Calculated properties

Formula, Space group, Theory, Remark, Result
monoclinic SnInNaO4, "P21/c, No. 14", HSE, -, V/N 12.3 Å³/atom
monoclinic Ge2Bi5, "C2/m, No. 12", r2SCAN+rVV10, -, V/N 34.2 Å³/atom
monoclinic FeB2, "P21/m, No. 11", r²SCAN, -, E_f -0.09 eV/atom
monoclinic WZn2O5, "P21/c, No. 14", r²SCAN, -, E_f -1.93 eV/atom
HfZnP, Pnma, r2SCAN+rVV10, -, E_f -0.62 eV/atom
monoclinic AlGaScFeN4, "Cm, No. 8", r²SCAN, -, E_f -1.06 eV/atom
triclinic CuAg2PO4, "P-1, No. 2", r2SCAN+rVV10, -, "largest local moment 0.68 μB; J_s 0.00 T; magnitude of the spin polarization at the Fermi level 0.00 %; lowest energy among non-FM spin configurations, referenced to FM -4 meV per magnetic atom"
Al2B5, P63/mmc, r²SCAN, -, E_f 0.15 eV/atom
cubic AlWNi2, "Fm-3m, No. 225", r²SCAN, -, V/N 12.6 Å³/atom
Cu3FeRh4O9, P-6m2, r2SCAN+U, the magnetic order is undecided, "largest local moment 3.71 μB; J_s 0.10 T; lowest energy among non-FM spin configurations, referenced to FM -324 meV per magnetic atom"
cubic Mg6SiO8, "Fm-3m, No. 225", r²SCAN, -, magnetization M 0.00 μB per atom
orthorhombic InCuAsO5, "Pbam, No. 55", r2SCAN+rVV10, -, magnetization M 0.00 μB per atom
Ti2Fe2GaC3, P63/mmc, GGA-PBEsol, -, computed VBM–CBM gap 0.00 eV
monoclinic RuPdYO5, "P2/m, No. 10", r²SCAN, -, V/N 11.7 Å³/atom
monoclinic Sr5As2S2, "P21/c, No. 14", r²SCAN, -, D_calc 4.06 g/cm³; energy above the lowest-energy combination of other phases 19 meV/atom; crystal binding energy relative to isolated atoms 4.12 eV/atom
orthorhombic FeGeS2, "C222, No. 21", r2SCAN+rVV10, -, V/N 20.8 Å³/atom